crystal & space group & system & method & remark & result \\
\hline
Zr3Nb2MoN6 & P-6m2 & O dopant on a N site (site 2 of 3), 16.7% O doping & PBEsol+DMFT & - & largest lasting magnetic moment of any d shell in the paramagnetic regime 0.126 Bohr magnetons; instantaneous d-shell moment (maximum over sites) 1.679 Bohr magnetons \\
(0001) Mn3C2 surface & R-3c & 4.4 Å thick film & PBEsol+DMFT & - & largest lasting magnetic moment of any d shell in the paramagnetic regime 2.216 Bohr magnetons; instantaneous d-shell moment (maximum over sites) 2.774 Bohr magnetons \\
VWO4 & I4_1md & - & PBEsol+DMFT & - & largest lasting magnetic moment of any d shell in the paramagnetic regime 0.442 Bohr magnetons; instantaneous d-shell moment (maximum over sites) 1.608 Bohr magnetons; m*/m_band 1.419 \\
(3 1 1) Mn3Pt surface & Pm-3m & 4.3 Å thick film & PBEsol+DMFT & - & largest lasting magnetic moment of any d shell in the paramagnetic regime 3.721 Bohr magnetons; instantaneous d-shell moment (maximum over sites) 3.847 Bohr magnetons \\
CrMoPt6 & P-6m2 & - & PBEsol+DMFT & - & largest lasting magnetic moment of any d shell in the paramagnetic regime 3.715 Bohr magnetons; instantaneous d-shell moment (maximum over sites) 3.920 Bohr magnetons \\
Ir3Rh2 & I4/mmm & Mn dopant on a Rh site, 1/10 substitution & PBEsol+DMFT & - & largest lasting magnetic moment of any d shell in the paramagnetic regime 2.828 Bohr magnetons; instantaneous d-shell moment (maximum over sites) 3.240 Bohr magnetons \\
CsCl-type iron monosilicide & - & As dopant on a Si site, 1/16 substitution & PBEsol+DMFT & - & largest lasting magnetic moment of any d shell in the paramagnetic regime 0.181 Bohr magnetons; instantaneous d-shell moment (maximum over sites) 1.581 Bohr magnetons \\
MoCo2Ni & I-4m2 & - & PBEsol+DMFT & - & largest lasting magnetic moment of any d shell in the paramagnetic regime 0.464 Bohr magnetons; instantaneous d-shell moment (maximum over sites) 1.780 Bohr magnetons; m*/m_band 1.658 \\
PdGeS & Pca21 & - & PBEsol+DMFT & - & largest lasting magnetic moment of any d shell in the paramagnetic regime 0.000 Bohr magnetons; instantaneous d-shell moment (maximum over sites) 0.867 Bohr magnetons \\
Fe4NiIn2 & C2/m & - & PBEsol+DMFT & - & largest lasting magnetic moment of any d shell in the paramagnetic regime 2.144 Bohr magnetons; instantaneous d-shell moment (maximum over sites) 2.513 Bohr magnetons \\
SrIrRh2Ga4 & R-3m & - & PBEsol+DMFT & - & largest lasting magnetic moment of any d shell in the paramagnetic regime 0.048 Bohr magnetons; instantaneous d-shell moment (maximum over sites) 1.159 Bohr magnetons \\
WC-type molybdenum monophosphide & - & - & PBEsol+DMFT & - & largest lasting magnetic moment of any d shell in the paramagnetic regime 0.042 Bohr magnetons; instantaneous d-shell moment (maximum over sites) 1.721 Bohr magnetons \\
Pd7Ni & Fm-3m & neutral Pd vacancy (next to 12 Pd), 32-atom simulation cell & PBEsol+DMFT & - & largest lasting magnetic moment of any d shell in the paramagnetic regime 0.896 Bohr magnetons; instantaneous d-shell moment (maximum over sites) 1.044 Bohr magnetons \\
FeCoSn2 & P4/mmm & - & PBEsol+DMFT & - & largest lasting magnetic moment of any d shell in the paramagnetic regime 0.984 Bohr magnetons; instantaneous d-shell moment (maximum over sites) 1.876 Bohr magnetons; m*/m_band 2.419 \\
Mg2FeTaO6 & R3 & Mn substituting for Fe, 1 in 4 & PBEsol+DMFT & not the ground state & largest lasting magnetic moment of any d shell in the paramagnetic regime 4.715 Bohr magnetons; instantaneous d-shell moment (maximum over sites) 4.742 Bohr magnetons \\
Fe2AgS3 & P2_1/c & - & PBEsol+DMFT & - & largest lasting magnetic moment of any d shell in the paramagnetic regime 0.795 Bohr magnetons; instantaneous d-shell moment (maximum over sites) 2.023 Bohr magnetons; m*/m_band 1.698 \\
HfFe4Pt & F-43m & vanadium dopant on a Hf site, 1/4 substitution & PBEsol+DMFT & - & largest lasting magnetic moment of any d shell in the paramagnetic regime 1.462 Bohr magnetons; instantaneous d-shell moment (maximum over sites) 2.195 Bohr magnetons \\
VMn2Ga & Fm-3m & - & PBEsol+DMFT & - & largest lasting magnetic moment of any d shell in the paramagnetic regime 1.679 Bohr magnetons; instantaneous d-shell moment (maximum over sites) 2.607 Bohr magnetons; m*/m_band 3.272 \\
(10-10) V2W surface & P6_3/mmc & 8.5 Å thick film & PBEsol+DMFT & - & largest lasting magnetic moment of any d shell in the paramagnetic regime 0.429 Bohr magnetons; instantaneous d-shell moment (maximum over sites) 2.023 Bohr magnetons; m*/m_band 1.204 \\
CaPd7 & Fm-3m & neutral Ca vacancy, 32-atom simulation cell & PBEsol+DMFT & - & largest lasting magnetic moment of any d shell in the paramagnetic regime 0.125 Bohr magnetons; instantaneous d-shell moment (maximum over sites) 0.691 Bohr magnetons \\
Sc2CoIn & P4/mmm & (110) surface, 4.5 Å film & PBEsol+DMFT & - & largest lasting magnetic moment of any d shell in the paramagnetic regime 0.214 Bohr magnetons; instantaneous d-shell moment (maximum over sites) 1.477 Bohr magnetons; m*/m_band 1.133 \\
scheelite-type hafnium germanate & - & Cu dopant on a Ge site, 1/4 substitution & PBEsol+DMFT & - & largest lasting magnetic moment of any d shell in the paramagnetic regime 0.324 Bohr magnetons; instantaneous d-shell moment (maximum over sites) 0.937 Bohr magnetons \\
Rh2Ga2Ge & P-3m1 & neutral H interstitial, 30-atom simulation cell & PBEsol+DMFT & - & largest lasting magnetic moment of any d shell in the paramagnetic regime 0.049 Bohr magnetons; instantaneous d-shell moment (maximum over sites) 1.168 Bohr magnetons \\
(11-20) SrRuFeO6 surface & P312 & 5.0 Å thick film & PBEsol+DMFT & - & largest lasting magnetic moment of any d shell in the paramagnetic regime 3.718 Bohr magnetons; instantaneous d-shell moment (maximum over sites) 3.853 Bohr magnetons \\
BaCaFeN2 & C2/m & - & PBEsol+DMFT & not the ground state & largest lasting magnetic moment of any d shell in the paramagnetic regime 2.822 Bohr magnetons; instantaneous d-shell moment (maximum over sites) 3.033 Bohr magnetons \\
(1 0 0) Nb2MoGa2 surface & P4/mbm & 10.1 Å thick film & PBEsol+DMFT & - & largest lasting magnetic moment of any d shell in the paramagnetic regime 0.142 Bohr magnetons; instantaneous d-shell moment (maximum over sites) 1.795 Bohr magnetons; m*/m_band 1.114 \\
(10-10) Y3NiIn3Sn2 surface & P-62m & 6.5 Å thick film & PBEsol+DMFT & - & largest lasting magnetic moment of any d shell in the paramagnetic regime 0.049 Bohr magnetons; instantaneous d-shell moment (maximum over sites) 1.005 Bohr magnetons; m*/m_band 1.035 \\
WRhPt14 & P4/mmm & neutral W-on-Pt antisite (site 2 of 5), 32-atom simulation cell & PBEsol+DMFT & - & largest lasting magnetic moment of any d shell in the paramagnetic regime 0.275 Bohr magnetons; instantaneous d-shell moment (maximum over sites) 1.296 Bohr magnetons \\
(11-20) V3CrAl2C2 surface & P3m1 & 5.7 Å thick film & PBEsol+DMFT & - & largest lasting magnetic moment of any d shell in the paramagnetic regime 2.124 Bohr magnetons; instantaneous d-shell moment (maximum over sites) 2.761 Bohr magnetons \\
Ba4Mo2S7O & C2/m & - & PBEsol+DMFT & - & largest lasting magnetic moment of any d shell in the paramagnetic regime 0.830 Bohr magnetons; instantaneous d-shell moment (maximum over sites) 1.950 Bohr magnetons; m*/m_band 1.757 \\
MoOICl3 & P1 & - & PBEsol+DMFT & - & largest lasting magnetic moment of any d shell in the paramagnetic regime 0.000 Bohr magnetons; instantaneous d-shell moment (maximum over sites) 1.681 Bohr magnetons \\
CaHf4S8 & R-3m & Nb substituting for Hf (site 1 of 2), 1 in 8 & PBEsol+DMFT & - & largest lasting magnetic moment of any d shell in the paramagnetic regime 0.290 Bohr magnetons; instantaneous d-shell moment (maximum over sites) 1.730 Bohr magnetons \\